First-principles data

At the RPBE//rev-vdW-DF2 level, OH adsorbed on Ir(111) precovered with 1.9 hfac per nm² (1.61 nm² cell, hfac: hexafluoroacetylacetonate) (remark: the same calculation in rev-vdW-DF2 missed its lab check on clean surfaces; the layer rearranges into a higher form than its reference, and a lower one may exist) shows an energy of formation from H$_{2}$O(g) and H$_{2}$(g) of 0.92 eV.
At the rev-vdW-DF2 level, substitutional Cl on the Se sublattice next to an adjacent V_Se in the same Se sublayer of unsupported monolayer 2H-MoSe$_{2}$ (remark: not checked against measurements) shows a formation energy for charge state q = 0, with μ_Se from solid Se and the other species referenced to Cl$_{2}$ gas of 2.92 eV.
At the TASK on r2SCAN geometries level, InAlP$_{2}$ (P-4m2) with 6.25% of the P sites occupied by Si (1.4×10²¹ cm⁻³) (ordered alloy phase, periodic dopants in the neutral charge state, undoped r2SCAN lattice vectors, spin-orbit effects omitted) (remark: not checked against measurements) shows a dopant-induced energy shift of the lowest-lying state split from the valence-band edge of -0.404 eV, a VBM spectral weight (lowest split component) of 13 %, an energy shift upon doping of the second-lowest component of the split valence band maximum of 0.261 eV, a weight of the second-lowest split VBM level in the spectral function of 42 %, a doping-induced shift of the third-lowest split valence band edge level of 0.406 eV and a spectral weight of the third-lowest component of the split valence band edge of 36 %.
According to hybrid DFT (HSE06), a Si atom occupying an Al lattice site complexed with a N vacancy defect (SiAl–VN) in 2H-AlN (charge +1, spin 1/2, about Cs symmetry, nucleus: Si with 3 N at 1.79 to 1.80 Å, part of the defect and with the most spin) (remark: the isotropic part lacks core polarization) has a weakest principal silicon-29 hyperfine coupling of -644 MHz, a ²⁹Si principal hyperfine coupling constant (intermediate in magnitude) of -645 MHz and a ²⁹Si principal hyperfine coupling constant of largest magnitude of -763 MHz.
According to HISS, Zn on Hf's site near the interface of amorphous HfO2 on amorphous InGaZnO4 (1.3 Å into the amorphous HfO2 from interface 2, at a site bonded to 6 O) (remark: one site in one model; includes a wider rearrangement of the stack; involves a charge at which the stack's own anions bond to each other; the same calculation in HSE06 missed its lab check) has a +2/0 trap level above the valence band edge of amorphous InGaZnO$_{4}$ of 2.16 eV and a 0/-2 trap level above the valence band edge of amorphous InGaZnO$_{4}$ of 2.62 eV.
According to r2SCAN+rVV10, a shorted ferroelectric capacitor with P4mm PbTiO$_{3}$(001) meeting the terminal Co plane of CoAl(001) at both interfaces (16-cation-plane film, TiO$_{2}$-terminated at the bottom and PbO-terminated at the top, CoAl (CsCl type) strained to the film in-plane lattice, sharp interfaces, single domain, polarization down, away from the top electrode) (remark: the same calculation in HSE06 missed its lab check; sensitive to spin; carriers spilled into the film in r2SCAN+rVV10, so barriers and fields reflect a pinned band edge, not the interface) has an n-type SBH (polarization away from the interface) of 0.58 eV, an electron injection barrier at the electrode to which the polarization points of -0.35 eV, a hole barrier height for polarization directed away from the interface of 1.42 eV and a φ$_{Bp}$ at the interface where P points from the film into the electrode of 2.35 eV.
According to hybrid DFT (HSE06), a P atom occupying a Te lattice site (PTe) in cubic CdTe (lowest-energy configuration for each charge state) (remark: not checked against measurements) has a relaxation volume ΔV$_{rel}$ of the -1 charge state, Fermi energy at the valence band edge of -23.3 Å3, a relaxation volume (charge state -1, electron reservoir at the CBM) of -37.1 Å3, a biaxial strain coefficient of the formation energy ((001) plane, tensile strain positive) in charge state -1, Fermi energy at the valence-band maximum of 40 meV/% and a strain derivative of the defect formation energy under uniaxial tension along [110], charge state -1, Fermi level at the VBM of 20 meV/%.
At the hybrid DFT (HSE06) level, a Bi atom occupying a Sb lattice site (BiSb) in zincblende GaSb (using elemental reference phases for the atomic chemical potentials) (remark: an unsure finite-size correction; not checked against measurements) shows a formation energy ΔE$_{f}$ with the Fermi level at the center of the bandgap of 0.49 eV, an equilibrium charge state for a mid-gap Fermi level of 0.00 e and a ΔE$_{f}$(q = 0) with the Fermi energy at the VBM of 0.49 eV.
At the DFT (r2SCAN) level, C at a substitutional site complexed with F at an interstitial site (C$_\text{Ge}$–F$_\text{i}$) in diamond-cubic Ge (at the measured lattice, charge +1, Cs symmetry, local vibrational mode: the highest of 4) shows a harmonic frequency of 587 1/cm, an ω$_{harm}$ (64-site cell, 1 k-point) of 576 1/cm and a harmonic frequency with ¹³C substituted for ¹²C at the defect C atom of 567 1/cm.
According to r2SCAN+rVV10, the band of the umbrella of CH3 bonded to Ge (one mode per cell) at the reacting site before the step CH3* + H* → CH4(g) (at two bonded surface atoms (Ge-CH3 and Ge-H)) on Si(110) covered with hydrogen except at the reacting site (slab model with a cell area of 1.3 nm²) has a harmonic vibrational frequency of 1230 1/cm and an ω$_{harm}$ (D in place of H) of 947 1/cm.
At the LAK on r2SCAN geometries level, an O atom (bonded to 2 In and 1 Zn; 3.59 Å from the defect) at an O vacancy with one H 2.6 Å away (charge -1; as H on metal; the missing O was bonded to 2 In and 2 Zn; the metals nearest to the vacant site are In at 1.6 Å, In at 2.0 Å, Zn at 2.2 Å, Zn at 2.3 Å and Ga at 3.4 Å) in low-density amorphous InGaZnO$_{4}$ (5.24 g/cm³) (remark: such values missed their lab check; a learned potential made the glass; metals trap two of the electrons, and in HSE06 such forms are almost never as stable as charge +1) shows a C_Q(¹⁷O) of 4.25 MHz.
According to r2SCAN-D4//ωB97X-D3(BJ), the gas-phase dissociative ionization e⁻ + MgCpPh → MgCp + Ph⁺ + 2 e⁻ (remark: not checked against measurements) has a thermochemical reaction threshold ΔE(0 K) of 11.09 eV.
According to LAK on r2SCAN geometries, an O atom (bonded to 2 In and 2 Ga; to 2 In and 1 Ga without the defect; 3.41 Å from the defect) at interstitial H (charge -1; as a hydroxyl; nearest metals In at 2.5 Å, In at 2.5 Å, In at 2.5 Å, Ga at 2.9 Å and Ga at 3.1 Å) in non-crystalline In-Ga oxide of metal composition In:Ga = 1:2 (remark: such values missed their lab check; a learned potential made the glass; metals trap two of the electrons, and in HSE06 such forms are almost never as stable as charge +1; includes a lasting rearrangement of the glass) has a C_Q(¹⁷O) of 1.61 MHz.
At the DFT (r2SCAN) level, an isolated La atom dissolved in low-density a-SiO$_{2}$ (q = +2, average of the lowest-energy sites of the cells) (remark: this method missed its lab check; the glass is a bond-switching model) shows a nearest-neighbor distance of La of 2.37 angstrom.
At the DD-PBE0 on HSE06 geometries level, a Si atom occupying a Hf lattice site complexed with the O self-interstitial (Si$_\text{Hf}$–O$_\text{i}$) in HfO$_{2}$ (Pca2$_{1}$) (charge +1, spin 1/2, about C1 symmetry, nucleus: Hf with 7 O at 2.02 to 2.26 Å, 3.11 Å from the atom with the most spin) (remark: the electron may be partly the host's own) shows a site spin magnetisation (Voronoi-cell integration) of 0.009 electrons.
According to r2SCAN-D4/SMD//B3LYP-D4 with no outer waters, the aqueous conversion of [Mn(C4H4O6)(H2O)4]⁺ (octahedral, quintet, ligand bound by 1 alcohol O and 1 carboxyl O, protonated at alcohol O and carboxyl O) to [Mn(C4H5O6)(OH)(H2O)4]⁺ (octahedral, quintet, ligand bound by 1 carboxyl O, protonated at alcohol O ×2 and carboxyl O) (balanced by liquid water; ligand, in any protonation state: L-tartrate) (remark: not checked against measurements) has a standard ΔG at 25 °C of 27.6 kJ mol⁻¹.
According to LC-ωPBE-D3(BJ)/SMD//B3LYP-D4, aqueous Si–C bond cleavage in the low-k SiCOH model cluster Si(OSiH$_{3}$)(OH)$_{2}$–CH$_{3}$ by H2O with the assistance of ethylenediamine (plus 3 explicit H2O, etchant conc. 1 M, proceeding associatively) (remark: this method missed its lab check; the change with temperature is unreliable) has a lg(k/s⁻¹) per bond from Eyring theory at 80 °C and c(etchant) = 1 mol/L of -11.6.
At the hybrid DFT (HSE06) level, a Bi atom occupying an Y lattice site (BiY) in bixbyite Y$_{2}$O$_{3}$ (on Y bonded to 6 O at 2.28 Å on average, magnetization 1 μB per cell at charge +1 and 0 μB per cell at charge 0) (remark: one charge is never the lowest (negative U); such values missed their lab check) shows a full width at half maximum of the emission band at 0 K for electron capture at charge +1 of 0.62 eV.
According to RPBE, a single Zr adatom at an A step (with a square microfacet) of Ni(111) has an energy change for attachment to the step from the lower terrace, relative to the terrace site of -0.971 eV.
According to rev-vdW-DF2//r2SCAN+rVV10, Cl$_{2}$ over fluorinated rutile TiO$_{2}$(110) bearing F at 5.2 nm⁻² in terminal and 5.2 nm⁻² in bridging sites (molecular adsorption, coverage 0.87 nm⁻²) (remark: not checked against measurements; depends on the slab's thickness; the surface is metastable, as it has a lower form) has an adsorbate binding energy E$_{b}$ (more negative = stronger binding) of -0.21 eV.
At the r2SCAN on HSE06 geometries level, a Ti atom occupying a Hf lattice site complexed with a Si vacancy defect (TiHf–VSi) in hafnon (HfSiO$_{4}$) (charge -3, spin 1/2, about Cs symmetry, nucleus: Ti with 6 O at 1.75 to 2.39 Å, part of the defect, 3.73 Å from the atom with the most spin) (remark: transition-metal guests' couplings missed their lab check; in a test radical the isotropic part was over 25% off the all-electron value) shows a ⁴⁷Ti Fermi contact term a$_{iso}$ of -0.05 MHz and a ⁴⁷Ti anisotropic hyperfine coupling b (A∥ = a + 2b) of -0.12 MHz.
At the DFT (r2SCAN) level, Mg diffusion along the Σ5 (310)[001] symmetric tilt grain boundary in fcc Rh (remark: this method missed its lab check) shows an E$_{m}$ of the substitutional Mg–Rh vacancy pair along [1-30] of 1.34 eV and a magnesium interstitial or interstitialcy migration barrier in the [1-30] direction of 0.94 eV.
According to rev-vdW-DF2, N at a subsurface interstitial site of the Si/Ti-terminated TiSi(210) surface (axes b < c < a, 1.0 N atoms/nm², most stable site 2.15 to 4.3 Å deep) has a signed vertical distance of N above the clean slab's top atoms of -3.99 angstrom, a N–Ti nearest-neighbour distance of 1.96 angstrom, a N–Si nearest-neighbour distance of 2.06 angstrom and a Bader net atomic charge Q(N) of -1.75 e.
At the HISS level, interstitial H near the interface of SiO2 on 4H-SiC(1-100) (5.6 Å into the amorphous SiO2 from interface 2, bonded to 1 O at charge +1, bonded to 1 O at charge -1) (remark: one site in one model; includes a wider rearrangement of the stack; its rebonding leaves an atom further out short of a bond; involves a charge that breaks a bond of the interface's own; the H stays a proton, with its electrons on the stack's own atoms; not converged with the cell's size; its depth differs with its charge; the same calculation in HSE06 missed its lab check) shows a position of the +1/-1 charge transition level relative to the valence-band maximum of 4H-SiC of 1.57 eV.